diamond-cubic Ge (Fd-3m, cubic), C–vacancy pair, at the measured lattice, charge -1, spin 1/2, about Cs symmetry, nucleus: Ge with 4 Ge at 2.44 to 2.48 Å, 3.55 Å from the atom with the most spin, mean of 2 alike; r2SCAN on HSE06 geometries (remark: sensitive to the k-mesh; rough, as it's sensitive to the k-mesh; the isotropic part lacks core polarization); isotropic ⁷³Ge hyperfine constant: -14.9 MHz; ⁷³Ge anisotropic hf coupling A_aniso (A∥ = A_iso + 2A_aniso): -2.86 MHz
rutile GeO2 (P42/mnm), W on Ge's site, charge +1, spin 1/2, about D2h symmetry, nucleus: Ge with 6 O at 1.85 to 1.92 Å, 2.95 Å from the atom with the most spin, mean of 2 alike; HSE06 (remark: the isotropic part lacks core polarization); isotropic ⁷³Ge hyperfine constant: -63.2 MHz; ⁷³Ge anisotropic hf coupling A_aniso (A∥ = A_iso + 2A_aniso): -0.96 MHz